Simulation summary

formula & space group & system & functional & remark & result \\
\hline
chalcopyrite CdSiAs$_2$ & I$\bar{4}$2d & - & HSE06 & - & a-axis lattice thermal conductivity at 300 K (BTE, HSE06) 8.77 W/m·K; κ$_{ph}$,b (300 K, HSE06 BTE) 8.77 W/m·K; lattice thermal cond. κ$_{latt}$ ∥ c (T = 300 K, HSE06, Boltzmann eq.) 7.87 W/m·K; phonon mean free path at 50% cumulative lattice thermal conductivity at 300 K (BTE, HSE06) 269.4 nm; average isotopically pure lattice thermal conductivity at 300 K (BTE, HSE06) 8.60 W/m·K; 4ph share of the total scattering rate of heat-carrying phonons at 300 K (HSE06 phonon BTE) 12.9 % \\
monoclinic Ni$_2$CrSe$_4$ & C2/m & gap: HSE06, wavelength: 365, period: 100, width: 30, height: 150 & r²SCAN, with independent particles & - & optical constant n of the film at a wavelength of 365 nm 2.23; film k at 365 nm 1.96 \\
sodalite-type Ca$_4$Al$_6$O$_{12}$Te & - & - & Boltzmann equation in r²SCAN & - & κ$_L$,max/κ$_L$,min at 300 K (r2SCAN, BTE) 1.00; lowest directional κ$_L$ at 300 K (r2SCAN, phonon BTE) 2.50 W/m·K; average frequency-normalised phonon broadening at 300 K at the r2SCAN level 3.1 %; directionally averaged lattice thermal conductivity κ$_L$ at 300 K from the r2SCAN phonon BTE 2.50 W/m·K \\
tetragonal Fe$_8$Pt & I4/mmm & - & r²SCAN & - & average volume per atom 12.2 A^3/atom \\
tetragonal Ag$_4$TeS$_5$ & I4/m & - & r²SCAN+rVV10 & - & compression modulus 80 GPa \\
tetragonal NbZn$_2$Al & P4/mmm & - & isotropic Eliashberg theory in r²SCAN & - & superconducting critical temperature T$_c$ (isotropic Migdal–Eliashberg, r2SCAN, with any spin–orbit coupling correction) 0.0 K \\
tetragonal Ta$_2$Cu & I4/mcm & - & r²SCAN & - & compression modulus 213 GPa \\
double perovskite Ba$_2$LuTaO$_6$ & - & - & r²SCAN & - & compression modulus 157 GPa \\
cubic Sc$_3$HfO & Pm$\bar{3}$m & - & PBEsol & - & ΔH$_f$ -1.14 eV atom⁻¹ \\
VW4O12 & Fmm2 & - & r²SCAN+U & the magnetic order is undecided & net spin moment 0.00 μB/atom \\
orthorhombic Sc$_2$Se$_2$S & Fddd & temperature: 600, bands: hse06, carriers: electrons, doping: 19 & perturbation theory (r²SCAN) & - & ε$_{inf}$ specified in the AMSET settings 8.0 \\
orthorhombic Y$_2$Te$_3$ & Fddd & - & strained cells' levels (r²SCAN, without spin-orbit coupling) & - & deformation potential Ξ of the conduction band 3.5 eV \\